Simulation summary

| Crystal | Symmetry | experimental value | Theory | Formation energy [eV per atom] |
|---|---|---|---|---|
| C40 TaSi2 | P6_422, No. 181 | formation enthalpy -0.403 eV/atom (298 K) | PBE | -0.48 |